DFT results

Q: What does r²SCAN give for V9Cr3Cu3Ga4SiC4 (R3)?
A: The shear modulus is 128 GPa and the Young's modulus is 314 GPa.

Q: What does r²SCAN give for BeCN2 (Pca21)?
A: The magnetic moment is 0.00 μB/atom.

Task: estimate the r²SCAN result for Ba₂NiAlN₃ (P-1).
Answer: density 4.77 g/cm³, energy above competing phases 209 meV/atom, cohesive energy 4.52 eV/atom and states at Fermi level 0.45 per eV per atom

Q: What does r²SCAN+rVV10 give for PtV₂Te₃ (P2₁/m)?
A: The density is 8.40 g/cm³, the energy above competing phases is 176 meV/atom, the cohesive energy is 4.31 eV/atom and the states at Fermi level is 0.45 per eV per atom.

Q: What does r²SCAN give for NiPt5In2 (I4/mmm)?
A: The bulk modulus is 210 GPa.

Q: What does r²SCAN give for AlSi (P-3)?
A: The volume is 18.4 Å³/atom.

Q: What does r²SCAN+rVV10 give for Ga₃S₄ (P2/c)?
A: The volume is 22.3 Å³/atom.

Q: What does r²SCAN+rVV10 give for La₄Tc₃O₁₀(OH)₄ (C2)?
A: The bulk modulus is 122 GPa.